Simulation summary

At the r2SCAN+rVV10 level, W(100) [Pm-3n] deposited on orthorhombic CuSe2(010) shows a work of separation of 3.41 J m⁻², a minimum atom–atom distance between film and substrate of 2.49 angstrom and a contact potential difference Φ(W) − Φ(CuSe2) of -0.04 eV.

At the r2SCAN+rVV10 level, cubic Ba3SnO(111) deposited on monoclinic ZrMo2O8(20-1) (remark: this method failed a lab check: work of separation) shows a work of separation of 2.31 J m⁻².

At the r2SCAN+rVV10 level, tetragonal MoB(001) deposited on cubic NiAl(110) shows a work of separation of 3.75 J m⁻², a minimum atom–atom distance between film and substrate of 2.02 angstrom and a contact potential difference Φ(MoB) − Φ(NiAl) of -0.21 eV.

At the r2SCAN+rVV10 level, P-3m1 TiSe2(0001) on Fd-3m CoCr2O4(111) (remark: this method failed a lab check: work of separation) shows a work of separation of 0.41 J m⁻².

At the r2SCAN+rVV10 level, calcite-structured CaCO3(10−14) covered by Re(0001) (remark: this method failed a lab check: a work of adhesion's change between two substrates) shows a work of separation of 0.90 J m⁻², an adhesion work (no more than twice the surface energy of the metal) of 0.90 J m⁻² and an angle of contact of 136 °.

According to r2SCAN+rVV10, orthorhombic Mo2C(101) deposited on cubic Rb2TeCl6(111) (remark: this method failed a lab check: work of separation) has a work of separation of 1.64 J m⁻².

At the r2SCAN+rVV10 level, tetragonal AgAlS2(110) deposited on rhombohedral InF3(10-14) shows a work of separation of 1.66 J m⁻², a minimum atom–atom distance between film and substrate of 1.70 angstrom and an interface dipole barrier of -0.14 eV.

According to r2SCAN+rVV10, hexagonal MoSe2(0001) deposited on cubic BeTe(110) has a work of separation of 0.22 J m⁻², a minimum atom–atom distance between film and substrate of 3.66 angstrom and an interface dipole barrier of 0.12 eV.